r2SCAN on r2SCAN+rVV10 geometries predicts that a free-standing (211) film of 5 cation layers cut from antipolar orthorhombic (Pbca) HfO2 (indexed on a 10.0 × 5.2 × 5.0 Å cell, at +3% biaxial strain, bare) (remark: not checked against measurements; it may have no barrier to the lower form; only metastable) has a surface formation energy (mean of both faces, relative to the equally strained crystal) of 1.5 J/m2, a relative energy (unstrained monoclinic P21/c bulk taken as zero) of 545.8 meV per cation and an unsigned vacuum potential jump ΔV_vac between opposite faces of 0.70 eV.

Experiment gives Co (Fm-3m) a mean surface energy of 1.95 J/m² (solid at melting point). PBEsol gives a (202̄1)-oriented surface of Co (space group P6₃/mmc) (miscut from (101̄1), no reconstruction, short first interlayer spacing on the terrace, lowest-energy step-edge termination (PBEsol), minimum coordination number 8 at Co) (remark: not checked against measurements) a surface formation energy of 2.9 J/m2.

r2SCAN+rVV10 predicts that the 2-cation-layer free-standing (110) slab of α-PbO₂-structured GeO₂ (Pbcn) (indices based on a 4.3 × 5.3 × 4.8 Å unit cell, bare surfaces) (remark: not checked against measurements) has a surface formation energy (mean of both faces) of 1.6 J/m2, a ΔE vs. bulk rutile (P42/mnm) of 899.4 meV per cation, an energy of the parent bulk crystal relative to bulk rutile (P42/mnm) of 99.7 meV per cation and an unsigned vacuum potential jump ΔV_vac between opposite faces of 0.00 eV.

Experiment gives W (Im-3m) a mean surface energy of 2.9 J/m² (crystal-vapor). RPBE on rescaled PBEsol geometries predicts that the (312) surface of W (space group Im-3m) (unreconstructed, vicinal to (211)) (remark: not checked against measurements) has a surface formation energy of 3.4 J/m2.